Calculated properties

SOGGA predicts that Ni substituting for Zn (site 2 of 3) in Ba2Zn4AlSn3 (C222) (1 in 12) (remark: doubtful: it includes the strain energy of another functional's geometry) has an energy of substitution of 0.2 eV.
SevenNet-0 (machine-learned potential) gives Cu$_{2}$Fe$_{4}$Sc$_{5}$Zr (I4/mmm) a ΔH$_{f}$ of -0.3 eV atom⁻¹.
HISS predicts that a (100)-oriented surface of ordered ZnS$_{0.8}$Te$_{0.2}$ (I$\bar{4}$) (13.0 Å film) has a computed lowest direct bandgap of 3.134 eV.
HISS+SOC gives a (010)-oriented surface of BrMgSbSe$_{2}$ (C2/m) (7.9 Å film) a computed lowest direct bandgap of 2.671 eV.